First-principles data

| Formula | Symmetry | Case | Method | Remark | Lowest principal value of the saddle's elastic dipole less the ground state's orientation average (positive if it expands the crystal) [eV] | Middle principal value of the saddle's elastic dipole less the ground state's orientation average (positive if it expands the crystal) [eV] | Highest principal value of the saddle's elastic dipole less the ground state's orientation average (positive if it expands the crystal) [eV] |
|---|---|---|---|---|---|---|---|
| wurtzite AlN | P63mc | Mg migration by the vacancy mechanism, path: the lowest for long-range travel within one plane, on Al's site, paired with a vacancy of Al, charge -4 | r²SCAN | the pair may not be bound; a rival form or path lies close; not checked against measurements | -12.5 | -0.8 | 4.5 |
| monoclinic HfO₂ | P2₁/c, No. 14 | Nb–vacancy pair moving on the Hf sublattice, path: the lowest for long-range travel along one line, charge -3 | PBEsol | a rival form or path lies close; not checked against measurements | -6.8 | 7.9 | 12.7 |